First-principles data

* Mg(ClO4)2·2H2O (C2/m): r2SCAN+rVV10 (remark: has imaginary modes) minimum phonon frequency (negative if imaginary) -61 cm^-1, highest phonon frequency ω_max 3812 cm^-1, highest zone-centre LO frequency 3811 cm^-1
* FeGeAsO (P4/nmm): r2SCAN+rVV10 (remark: has imaginary modes) minimum phonon frequency (negative if imaginary) -57 cm^-1, highest phonon frequency ω_max 502 cm^-1
* tetragonal Ba3Bi2O7 (I4/mmm, #139): r²SCAN (remark: has imaginary modes) minimum phonon frequency (negative if imaginary) -398 cm^-1
* monoclinic LaCuSnS3 (P21/m, #11): r²SCAN (remark: has imaginary modes) minimum phonon frequency (negative if imaginary) -16 cm^-1, highest phonon frequency ω_max 305 cm^-1, highest zone-centre LO frequency 305 cm^-1
* monoclinic TaS5 (P21/m, #11): r2SCAN+rVV10 (remark: has imaginary modes) minimum phonon frequency (negative if imaginary) -86 cm^-1, highest phonon frequency ω_max 533 cm^-1
* brannerite-type copper(II) metavanadate (C2/m, #12): r²SCAN (remark: has imaginary modes) minimum phonon frequency (negative if imaginary) -54 cm^-1, highest phonon frequency ω_max 960 cm^-1, highest zone-centre LO frequency 960 cm^-1
* orthorhombic Bi(SO4)F (Pnma, #62): r²SCAN (remark: has imaginary modes) minimum phonon frequency (negative if imaginary) -33 cm^-1, highest phonon frequency ω_max 1250 cm^-1, highest zone-centre LO frequency 1250 cm^-1
* hexagonal barium monoaluminate (P6322, #182): r²SCAN (remark: has imaginary modes) minimum phonon frequency (negative if imaginary) -62 cm^-1, highest phonon frequency ω_max 981 cm^-1, highest zone-centre LO frequency 981 cm^-1
* triclinic CuCoP2O7 (P1, #1): r2SCAN+U (remark: has imaginary modes) minimum phonon frequency (negative if imaginary) -51 cm^-1, highest phonon frequency ω_max 1210 cm^-1, highest zone-centre LO frequency 1210 cm^-1
* orthorhombic Ba2AlSnS5 (Cmc21, #36): r2SCAN+rVV10 (remark: has imaginary modes) minimum phonon frequency (negative if imaginary) -119 cm^-1
* beta′-TaRu: r²SCAN (remark: has imaginary modes) minimum phonon frequency (negative if imaginary) -145 cm^-1, highest phonon frequency ω_max 233 cm^-1
* tetragonal calcium yttrium aluminate (I4mm, #107): r²SCAN (remark: has imaginary modes) minimum phonon frequency (negative if imaginary) -97 cm^-1, highest phonon frequency ω_max 873 cm^-1, highest zone-centre LO frequency 867 cm^-1
* trigonal Ca5Nb4O15 (P-3m1, #164): r²SCAN (remark: has imaginary modes) minimum phonon frequency (negative if imaginary) -206 cm^-1, highest phonon frequency ω_max 913 cm^-1
* monoclinic Ba(IO3)2·H2O (C2/c, #15): r²SCAN (remark: has imaginary modes) minimum phonon frequency (negative if imaginary) -30 cm^-1, highest phonon frequency ω_max 3600 cm^-1, highest zone-centre LO frequency 3600 cm^-1
* monoclinic zinc chromate(VI) (C2/m, #12): r²SCAN (remark: has imaginary modes) minimum phonon frequency (negative if imaginary) -29 cm^-1, highest phonon frequency ω_max 1068 cm^-1, highest zone-centre LO frequency 1068 cm^-1
* cubic SnF3 (Fm-3m, #225): r²SCAN (remark: has imaginary modes) minimum phonon frequency (negative if imaginary) -56 cm^-1, highest phonon frequency ω_max 593 cm^-1, highest zone-centre LO frequency 583 cm^-1
* monoclinic AgHgVO4 (C2, #5): r²SCAN (remark: has imaginary modes) minimum phonon frequency (negative if imaginary) -15 cm^-1, highest phonon frequency ω_max 891 cm^-1, highest zone-centre LO frequency 889 cm^-1
* monoclinic selenium monosulfide (C2, #5): r2SCAN+rVV10 (remark: has imaginary modes) minimum phonon frequency (negative if imaginary) -32 cm^-1, highest phonon frequency ω_max 548 cm^-1, highest zone-centre LO frequency 543 cm^-1
* orthorhombic CuMgPu2O8 (Cmmm, #65): r²SCAN (remark: has imaginary modes) minimum phonon frequency (negative if imaginary) -28 cm^-1
* 6H-SrIrO3 (C2/c, #15): r²SCAN (remark: has imaginary modes) minimum phonon frequency (negative if imaginary) -70 cm^-1
* hexagonal Al3BC (P63/mmc, #194): r²SCAN (remark: has imaginary modes) minimum phonon frequency (negative if imaginary) -127 cm^-1, highest phonon frequency ω_max 850 cm^-1
* rhombohedral barium manganese carbonate (R-3, #148): r2SCAN+U (remark: has imaginary modes) minimum phonon frequency (negative if imaginary) -52 cm^-1, highest phonon frequency ω_max 1544 cm^-1, highest zone-centre LO frequency 1544 cm^-1
* hexagonal HfNiGa (P-62m, #189): r²SCAN (remark: has imaginary modes) minimum phonon frequency (negative if imaginary) -52 cm^-1, highest phonon frequency ω_max 275 cm^-1
* KHg(SCN)3 (P21/m): r²SCAN (remark: has imaginary modes) minimum phonon frequency (negative if imaginary) -24 cm^-1, highest phonon frequency ω_max 2182 cm^-1, highest zone-centre LO frequency 2182 cm^-1
* orthorhombic CuC5O2N2H3Br (Pmc21, #26): r2SCAN+rVV10 (remark: has imaginary modes) minimum phonon frequency (negative if imaginary) -276 cm^-1, highest phonon frequency ω_max 3374 cm^-1
* monoclinic cobalt(III) fluoride (C2/c, #15): r2SCAN+U (remark: has imaginary modes) minimum phonon frequency (negative if imaginary) -44 cm^-1, highest phonon frequency ω_max 661 cm^-1, highest zone-centre LO frequency 661 cm^-1
* La2ZrN2Te2 (I4/mmm): r²SCAN (remark: has imaginary modes) minimum phonon frequency (negative if imaginary) -171 cm^-1, highest phonon frequency ω_max 758 cm^-1, highest zone-centre LO frequency 550 cm^-1
* Ca2YMoO6 (C2/m): r2SCAN+U (remark: has imaginary modes) minimum phonon frequency (negative if imaginary) -109 cm^-1, highest phonon frequency ω_max 780 cm^-1
* cubic Ba2BiIrO6 (Fm-3m, #225): r²SCAN (remark: has imaginary modes) minimum phonon frequency (negative if imaginary) -525 cm^-1
* tetragonal ADA (ADA): r²SCAN (remark: has imaginary modes) minimum phonon frequency (negative if imaginary) -727 cm^-1, highest phonon frequency ω_max 3333 cm^-1, highest zone-centre LO frequency 3333 cm^-1
* monoclinic NaAg5F6 (C2/m, #12): r²SCAN (remark: has imaginary modes) minimum phonon frequency (negative if imaginary) -40 cm^-1, highest phonon frequency ω_max 349 cm^-1, highest zone-centre LO frequency 349 cm^-1
* monoclinic Ba2LaHfO6 (C2/m, #12): r²SCAN (remark: has imaginary modes) minimum phonon frequency (negative if imaginary) -33 cm^-1